Calculations on aluminum arsenide (111) [F-43m] (19.7 Å slab, with a stepped cut in a cell of 8.03 × 8.03 Å at 60°, on one of the slab's two faces, for the Al atom 1.85 Å below the outermost atom) with r2SCAN (remark: may depend on the slab's thickness) yield a net Bader charge of 1.98 e and a shortest Al-As interatomic distance of 2.432 Å.
Calculations on the (10-10) surface of Pd2Al3 [P-3m1] (D513 structure, 18.2 Å slab, cut between atomic planes 1.22 Å apart, with Al outermost on one side and Pd and Al on the other, reconstructed in a cell of 5.16 × 8.43 Å, on the side cut with Al outermost, for the Al atom 1.45 Å below the outermost atom) with r2SCAN yield a net Bader charge of 1.42 e and a shortest Al-Pd interatomic distance of 2.527 Å.
With r2SCAN+rVV10, we obtain for phosphorus (001) [Cmce] (black-phosphorus-type structure, axes a < c < b, 17.9 Å slab, with a stepped cut in a cell of 3.30 × 10.68 Å, for the P atom 0.92 Å below the outermost atom) a net Bader charge of 0.01 e and a nearest-neighbour P-P distance of 2.235 Å.
With r2SCAN, we obtain for ceria (110) [Fm-3m] (fluorite-type structure, 15.4 Å slab, with a stepped cut in a cell of 3.85 × 10.88 Å, for the Ce atom 0.14 Å below the outermost atom) (remark: may depend on the slab's thickness) a net Bader charge of 2.32 e and a shortest Ce-O interatomic distance of 2.187 Å.
Calculations on cadmium selenide (100) [F-43m] (18.4 Å slab, with a stepped cut in a cell of 6.13 × 6.13 Å, for the outermost Cd atom) with r2SCAN (remark: may depend on the slab's thickness) yield a net Bader charge of 0.65 e and a shortest Cd-Se interatomic distance of 2.45 Å.
Calculations on molybdenum (210) [Im-3m] (15.5 Å slab, with a stepped cut in a cell of 3.15 × 14.09 Å, for the Mo atom 0.66 Å below the outermost atom) with r2SCAN (remark: r2SCAN probably overstates the clean faces' magnetism) yield a net Bader charge of -0.13 e and a nearest-neighbour Mo-Mo distance of 2.547 Å.
With r2SCAN, we obtain for zirconium trialuminide (101) [I4/mmm] (D023 structure, 15.6 Å slab, with a stepped cut in a cell of 8.00 × 9.06 Å at 77°, on one of the slab's two faces, for the Zr atom 0.94 Å below the outermost atom) a net Bader charge of 0.82 e and a shortest Zr-Al interatomic distance of 2.778 Å.
With r2SCAN, we obtain for NiGa (111) [Pm-3m] (16.6 Å slab, with a stepped cut in a cell of 4.07 × 7.05 Å, for the Ni atom 1.29 Å below the outermost atom) a net Bader charge of -0.29 e and a shortest Ni-Ga interatomic distance of 2.463 Å.
With r2SCAN, we obtain for boron arsenide (111) [F-43m] (19.3 Å slab, cut between atomic planes 2.07 Å apart, with B outermost on one side and As on the other, reconstructed in a cell of 3.38 × 5.86 Å, on the side cut with B outermost, for the As atom 1.33 Å below the outermost atom) (remark: may depend on the slab's thickness) a net Bader charge of -0.11 e and a shortest As-B interatomic distance of 2.085 Å.
Calculations on silicon (0001) [P6_3/mmc] (hexagonal-diamond structure, 19.0 Å slab, cut between atomic planes 2.37 Å apart, reconstructed in a cell of 3.83 × 6.63 Å, for the outermost Si atom) with r2SCAN (remark: may depend on the slab's thickness) yield a net Bader charge of 0.26 e and a nearest-neighbour Si-Si distance of 2.277 Å.